DFT results

Compound & Case & Method & Remark & E$_{a}$ from the adsorbed state [eV] \\
\hline
a-HfO$_{2}$ with a surface OH coverage of 6.7 per nm² & reaction ZrCp(NMe2)3 → Zr(C5H5)(NMe2)2* + NMe2* (ZrCp(NMe2)3 = (cyclopentadienyl)tris(dimethylamido)zirconium), surface cell area 1.19 nm² & r²SCAN+rVV10 & this method missed its lab check on barriers; a lower path may exist; includes a rearrangement of the surface; one patch of a glass that a learned potential made; the saddle may be that of another motion & 1.47 \\